Simulation summary

Formula & Space group & System & Theory & Result \\
\hline
AlBN$_2$ & #156 & -1.6% biaxial strain in the (0001) plane & PBEsol & E$_{strained}$ − E$_{unstrained}$ 7.682 meV atom⁻¹; average in-plane stress (σ$_{xx}$ + σ$_{yy}$)/2 (tensile > 0) -9.535 GPa \\
Sr$_2$FeB$_2$O$_6$ & #14 & - & r2SCAN & maximum site-projected spin moment 3.650 μ_B \\